DFT results

- YTlBr<sub>4</sub> [Cmmm, no. 65]: GW (G0W0@PBE) calculated minimum direct energy gap 4.729 eV